First-principles data

DFT-HSE06 gives the Mg–Ta complex (MgHf–TaHf) in ordered Hf<sub>0.5</sub>Zr<sub>0.5</sub>O<sub>2</sub> [#7] (ordered phase of the alloy, minimum-energy defect configuration at each q) (remark: not checked against measurements) a P<sub>min</sub> (q = -1, E<sub>F</sub> at VBM), lowest principal value of the elastic dipole tensor P<sub>ij</sub> (P > 0 for expansion) of -5.6 eV, an elastic dipole P<sub>mid</sub> (intermediate eigenvalue, positive for outward expansion of the crystal), charge -1, E<sub>F</sub> = VBM of -1.3 eV and a maximum principal elastic dipole, charge -1, E<sub>F</sub> − E<sub>VBM</sub> = 0 (positive for expansion) of -0.1 eV.
r2SCAN-D4//ωB97X-D3(BJ) gives the gas-phase dissociative electron attachment e⁻ + AsMe2(OtBu) → AsMe(OtBu) + CH3⁻ (remark: not checked against measurements) a reaction threshold energy from thermochemistry at 0 K of 2.58 eV.
RPBE//r2SCAN+rVV10 gives the reaction Ti(OiPr)4 → Ti(OiPr)3* + OiPr* (dissociative adsorption) on unpassivated TiN(100) surface (lateral cell area of 1.16 nm²) (remark: not checked against measurements; a structure isn't fully relaxed) a reaction energy relative to the separated reactants of 1.18 eV.
DFT-PBEsol gives the band of the bend of CH bonded to two C and Pt (the 5th highest in wavenumber of 6 such; one mode per cell) at the reacting site after the step Pt(MeCp)Me3 → C9H15Pt* + H* (Pt(MeCp)Me3 dissociates at a C-H bond of the ring's methyl) on (2×2)-O/Ir(111), 0.25 ML in fcc hollow sites (A<sub>cell</sub> = 1.0 nm²) (remark: such values missed their lab check in r2SCAN+rVV10; the product may have lower forms) a harmonic vibrational wavenumber ν̃ of 892 cm^-1.
r2SCAN+rVV10//rev-vdW-DF2 predicts that the reaction SiH2Cl2* → SiHCl2* + H* on Ni-terminated δ-Ni2Si(100) (axes b < a < c) precovered with 13.4 Si per nm² (1.05 nm² cell) (remark: the same calculation in rev-vdW-DF2 missed its lab check on clean surfaces' barriers; the surface itself rearranges) has an E<sub>TS</sub> − E<sub>IS</sub>, with the adsorbed reactant as initial state of 0.42 eV, an E<sub>a</sub>,rev (from separately adsorbed products) of 2.27 eV and a TS energy vs. gas-phase reactant of -0.02 eV.
RPBE//rev-vdW-DF2 predicts that the reaction AlH(CH3)2* → AlH(CH3)* + CH3* on Al/Ni-terminated NiAl(110) precovered with 3.0 (EtCp) per nm² (lateral cell area: 1.64 nm²) (remark: the saddle has no imaginary mode on a rigid slab) has an E<sub>TS</sub> − E<sub>IS</sub>, with the adsorbed reactant as initial state of 0.63 eV.
DFT-r2SCAN gives vanadium replacing Ti in anatase (titanium dioxide) (spin-polarized, total moment 1 μB at charge state 0 and 2 μB at charge state -1) (remark: the host also self-traps holes; from an extrapolated curve; such barriers missed their lab check, and real ones can be far lower) a hole capture barrier E<sub>b</sub> (classical, CCD, initial charge state q = -1) of 1.52 eV and a Marcus activation energy for hole capture by the defect in charge state -1 of 1.40 eV.
HSE06 ΔSCF on r2SCAN+rVV10 geometries predicts that an O atom (in C4H13HfN2O; bonded to H and Hf, and to Zr of the surface) of the adsorbed product of the step O-Hf(NMe2)3* + H2O → O-Hf(NMe2)2(OH)* + HNMe2 (earlier: Hf(NMe2)4 binds at O-H and loses NMe2 as HNMe2) on hydroxylated monoclinic ZrO2(-111), with 4.5 bridging OH per nm² (coverage 0.75 per nm²) (remark: its lab check passed, but had no case like this; the product may have lower forms) has an E<sub>B</sub>(O 1s) (adsorbate-free surface E<sub>vac</sub> = 0, calibrated to one experimental line) of 536.86 eV and an O 1s relative binding energy (substrate line set to zero) of 2.23 eV.
DFT-r2SCAN gives the O–H complex (O<sub>N</sub>–H<sub>i</sub>) in beta-silicon nitride [#176] (N site in a shell of 3 Si, mean radius 1.73 Å, charge states -1 and -2 with net moments of 1 μB and 0 μB respectively, the -2 state being metastable) (remark: one charge is never the lowest (negative U); the pair isn't bound at some charges) a total mass-weighted distortion ΔQ (-1/-2) of 2.66 amu^½ Å and a largest shift in atomic position between the relaxed -1 and -2 charge states of 0.28 Å.
ωB97M-V/SMD//B3LYP-D4 with no outer waters gives the aqueous half-reaction [WO2F(OH)2(H2O)]⁻ + H⁺ + e⁻ ⇌ [WOF(OH)3]⁻ + H2O (remark: this method missed its lab check; the method's mean absolute error on like measurements is 0.49 V) a standard reduction potential E° versus the standard hydrogen electrode of -0.37 V.
RPBE on r2SCAN+rVV10 geometries predicts that a wurtzite Al<sub>0.67</sub>Sc<sub>0.33</sub>N(0001) capacitor with short-circuited Pt(111) electrodes (8 cation planes thick, ordered alloy with zigzag chains of the rarer cation, fcc Pt strained to fit the film, abrupt single-domain model, with 1 N removed and 1 O added for each outermost cation at its top interface, at the top electrode) (remark: the same calculation in r2SCAN+rVV10 missed its lab check; a band edge is near the Fermi level in r2SCAN+rVV10, so carriers may spill into the film; includes any change in the interface's bonding) has a change in electron Schottky barrier height on polarization reversal (P away from minus toward the electrode) of 1.76 eV.
LAK on r2SCAN geometries predicts that an In atom (bonded to 5 O; 3.38 Å from the defect) at interstitial H (charge +1; as a hydroxyl; nearest metals Ga at 2.4 Å, Zn at 2.5 Å, Ga at 3.2 Å, Ga at 3.3 Å and In at 3.4 Å) in a-InGaZnO<sub>4</sub> cooled at a rate of 270 × 10¹² K/s (remark: such values missed their lab check, which had only other elements; a learned potential made the glass) has a ¹¹⁵In quadrupolar coupling constant C_Q of -96 MHz.
r2SCAN+rVV10//rev-vdW-DF2 predicts that the reaction RhCp(CO)2* → Rh(cyclo[CCHCHCHCH])(CO)2* + H* on Rh(211) precovered with 1.7 (Cp) per nm² (lateral cell area: 1.78 nm²) (remark: the same calculation in rev-vdW-DF2 missed its lab check on clean surfaces' barriers; the layer rearranges into a higher form than its reference, and a lower one may exist; an adsorbate's ring lies on the surface, and has nearly left its metal; the search may have missed a lower arrangement of the layer; the barrier may be too low, as DFT didn't follow the whole path; DFT didn't follow the whole path; the saddle is mainly another motion than the bond's breaking; the slab's lower magnetic state isn't used) has an E<sub>TS</sub> − E<sub>IS</sub>, with the adsorbed reactant as initial state of 0.63 eV.
RPBE//rev-vdW-DF2 predicts that the reaction SiBr2Cl* → SiBrCl* + Br* on Si-terminated HfSi(210) (axes b < c < a) (remark: not checked against measurements) has a reaction energy relative to isolated adsorbed species, without coadsorbate interactions of -0.24 eV.
r2SCAN molecular dynamics gives one impact of a neutral 35 eV Ar atom on amorphous SiO<sub>2</sub> with 4.1 Si-CH<sub>3</sub> per nm² (incident normally, aimed 0.1 Å from the middle of the widest space between the top atoms, path passing O 1.7 Å below the top at 1.83 Å and O 2.5 Å below the top at 1.53 Å, slab at 0 K) (remark: the total energy wasn't well conserved; one trajectory, not a mean; a learned potential made the glass) a final kinetic energy E<sub>k</sub> of the atoms left behind after a 672 fs simulation of 5.55 eV, a potential-energy increase ΔE<sub>p</sub> in the final frame, at 672 fs of 4.35 eV and an energy extracted by the damping forces emulating the rest of the solid over the whole 672 fs run of 25.68 eV.
HSE06 on r2SCAN geometries gives ZnTe (F-43m) with Al on 3.12% of the Zn sites (5.6×10²⁰ cm⁻³) (periodic array of neutral dopants, at the undoped r2SCAN+rVV10 lattice, no spin-orbit coupling) (remark: not checked against measurements; the sampled k-points may miss some valleys) a Fermi energy above the conduction band edge for jellium doping of the pure host to the same electron density of 0.612 eV.